Computed values

yttrium cobaltite in R-3c, #167, spin polarization neglected by r²SCAN+U → heat of formation -2.54 eV per atom